DFT results

bilayer of MoSiGeN4 (N-Ge-N-Mo-N-Si-N from the bottom) on MoSi2N4 midway between AbBcBbA BcCaCcB and AbBcBbA CaAbAaC stacking, sites labeled bottom to top, uppercase for anions and lowercase for cations, strained to the same lattice parameter
functional: LDA
remark: not checked against measurements
energy difference from the AbBcBbA BcCaCcB stacking: 13.36 meV per unit cell
interlayer distance between facing atomic planes: 3.035 Å
potential step ΔV (upper minus lower vacuum): 570.9 mV

bilayer of WSiGeN4 (N-Si-N-W-N-Ge-N from the bottom) on MoSi2N4 with its upper layer shifted 7/12 of the cell's long diagonal from AbBcBbA AbBcBbA stacking, sites lettered from the bottom, anions in capitals, strained to a common lattice, AbBcBbA BcCaCcB is at 1/3
functional: r²SCAN+rVV10
remark: not checked against measurements
energy difference from the AbBcBbA BcCaCcB stacking: 7.37 meV per unit cell
interlayer distance between facing atomic planes: 3.040 Å
potential step ΔV (upper minus lower vacuum): -650.5 mV

a parallel bilayer of WSi2N4 midway between AbBcBbA BcCaCcB and AbBcBbA CaAbAaC stacking, at -2% biaxial strain, sites lettered from the bottom, anions in capitals
functional: rev-vdW-DF2
remark: not checked against measurements
energy difference from the AbBcBbA BcCaCcB stacking: 9.84 meV per unit cell
interlayer distance between facing atomic planes: 3.073 Å